First-principles data

## monoclinic Ga4Al3As7 (Cm), -2.4% biaxial strain in the (100) plane
MACE-MPA-0 (machine-learned potential) results
strain energy: 13.01 meV/atom
mean in-plane stress σ∥ (positive = tensile): -3.773 GPa

## tetragonal TiNb3CN3 (P4/mmm), -1% biaxial strain in the (001) plane
PBEsol results
remark: doubtful
strain energy: 4.576 meV/atom

## orthorhombic NbW2MoSe8 (Pmm2), +1.5% biaxial strain in the (010) plane, other dimensions held
r2SCAN+D3(BJ) results
strain energy: 6.364 meV/atom
mean in-plane stress σ∥ (positive = tensile): 3.232 GPa

## rock salt TlI, +0.5% biaxial strain in the (001) plane
PET-OMat-S (machine-learned potential) results
strain energy: 0.241 meV/atom
mean in-plane stress σ∥ (positive = tensile): 0.169 GPa

## WAsBr, nanosheet, +1% biaxial strain in its plane
r²SCAN results
strain energy: 2.206 meV/atom
average in-plane stress (tensile positive): 1.200 N/m

## SiGe (Pmma), +2.4% biaxial strain in the (100) plane, other dimensions held
GFN1-xTB (tight binding) results
strain energy: 13.97 meV/atom
mean in-plane stress σ∥ (positive = tensile): 3.747 GPa

## monoclinic SiO2 (C2), -2% biaxial strain in the (001) plane
PBE results
strain energy: 5.427 meV/atom
mean in-plane stress σ∥ (positive = tensile): -2.287 GPa

## monoclinic In4PAs2Sb (Cm), -1.5% biaxial strain in the (001) plane
PBEsol results
strain energy: 4.109 meV/atom
mean in-plane stress σ∥ (positive = tensile): -1.374 GPa